First-principles data

We ran BEEF-vdW on a neutral Cd interstitial in CdSnS2 (space group P4/mmm) (32-atom cell, from the pure elements) (remark: doubtful: it includes the strain energy of another functional's geometry) and found that its formation energy is 3.0 eV.

We ran r2SCAN+D3(BJ)-ATM on a neutral Ti vacancy defect in NTi3Zn (space group P63/mmc) (30-atom cell) and found that its density of states within about 0.4 eV of the Fermi level is 0.567 states/eV per atom.

When the (100) B2Co2Mg surface (space group I4/mmm) (6.9 Å film) is calculated with HSE06, the density of states within about 0.2 eV of the Fermi level is 0.141 states/eV per atom.

When Hf incorporated on the Sn sublattice in NiAs-type PtSn (space group P63/mmc) (1 in 16) is calculated with r2SCAN+D3(BJ)-ATM, the substitution energy is -0.9 eV.

We ran r²SCAN on Co2Cu5Ni (space group Pmm2) and found that its density of states within about 0.4 eV of the Fermi level is 0.619 states/eV per atom, its spin polarisation near the Fermi level is -35.61 % and its largest spin moment on one atom is 1.919 μB.

We ran LDA on a neutral Cu vacancy defect (6-fold site) in Cu7LaO12 (space group Im-3) (40-atom cell, from the pure elements) (remark: doubtful: it includes the strain energy of another functional's geometry) and found that its formation energy is 4.2 eV.

We ran PBEsol+D3 on S3Se5 (space group P1) (remark: doubtful: the gap is so narrow that the bands may be inverted) and found that its hole mass (harmonic mean over directions) is 0.247 m_e.

When Cu2Sn7Sr3 (space group P2/m) is calculated with r2SCAN+D3(BJ)-ATM+SOC, the density of states within about 0.4 eV of the Fermi level is 0.388 states/eV per atom.

We ran PBEsol on the (100) Cl4Cs2Yb surface (space group I4/mmm) (10.6 Å film) and found that its surface energy is 0.2 J/m².

We ran r²SCAN on the (110) NiPtSb4 surface (space group P2/m) (12.6 Å film) and found that its surface energy is 0.7 J/m².

We ran PBEsol+DMFT on a nanosheet of Se2V (space group R3m) (1 layer) and found that its calculated band gap is 0.0 eV.

When α-CNa2O3 is calculated with mTASK, the calculated band gap is 7.2 eV.

We ran SOGGA on Al incorporated on the Si sublattice in Pd2Si (space group P4/nmm) (1 in 8) and found that its density of states within about 0.4 eV of the Fermi level is 0.148 states/eV per atom.

When a nanosheet of ordered Hf0.6Ti0.4S0.8Se1.2 (space group Cm) (2 layers) is calculated with r2SCAN+D3(BJ), the electron affinity is 5.5 eV.

When AlIn2Sb3 (space group Imm2) is calculated with PBEsol, the formation energy is 0.0 eV per atom.

When the (101) surface of MnRu5Ga4 (space group P4/mmm) (11.7 Å film) is calculated with r²SCAN (remark: doubtful), the mean distance to the nearest neighbour is 2.535 Å, the distance between the film's outermost nuclei is 10.83 Å and the shortest distance between two atoms is 2.484 Å.

When NiTeS (space group P3m1) is calculated with HSE06+D3(BJ) (remark: doubtful: it includes the strain energy of another functional's geometry), the formation energy is -0.4 eV per atom.

When a nanosheet of Hf2NbS8Sn (space group P2/m) (1 layer) is calculated with HSE06+D3(BJ), the calculated band gap is 0.0 eV.

When SrRuPF (space group P4/nmm) is calculated with r2SCAN+SOC (remark: doubtful: it includes the strain energy of another functional's geometry), the formation energy is -2.3 eV per atom.

When the (001) perovskite GdO3V surface (10.5 Å film) is calculated with PBEsol (remark: not the ground state), the density of states within about 0.2 eV of the Fermi level is 0.670 states/eV per atom, the spin polarisation near the Fermi level is 40.29 % and the largest spin moment on one atom is 6.875 μB.

We ran LDA on ordered Ag2Te0.5Se2.5 (space group I4/m) and found that its density of states within about 0.4 eV of the Fermi level is 0.467 states/eV per atom.

We ran HSE06 on the (010) AlAsCa2Ge surface (space group P21/m) (16.9 Å film) and found that its electron affinity is 3.0 eV.

We ran PBEsol on a (010)-oriented film of CuP4 (about 7 Å thick, with Sb for the outermost P) and found that its mean distance to the nearest neighbour is 2.307 Å, its height between the outermost atoms is 7.253 Å and its distance from a replaced site to the nearest atom of the rest of the film is 2.535 Å.

When Li12As2BiP (space group Imm2) is calculated with vdW-DF, the volume is 18 Å³ per atom.